With LAK on r²SCAN geometries, we obtain for a Ga atom (bonded to 4 O; 3.99 Å from the defect) at interstitial H (charge +1; as a hydroxyl; nearest metals Zn at 2.3 Å, Ga at 2.4 Å, In at 2.5 Å, In at 2.8 Å and Zn at 3.0 Å) in a-InGaZnO$_{4}$ model prepared by cooling at 3 K/ps (remark: such values missed their lab check; a learned potential made the glass; includes a lasting rearrangement of the glass) a quadrupole coupling C_Q of ⁷¹Ga of 24.0 MHz.